Simulation summary

Compound & Symmetry & System & Functional & Result \\
\hline
ScGa2AlO6 & R3 & -3% biaxial strain in the (0001) plane & PBEsol0 & theoretical electronic band gap 7.1 eV \\
LiScS$_2$ & No. 166 & under biaxial strain of -3% in the (0001) plane & PBE+D3(BJ)-ATM & strain-induced change in total energy 16.31 meV/atom; average of the two in-plane principal stresses (tension taken as positive) -5.305 GPa \\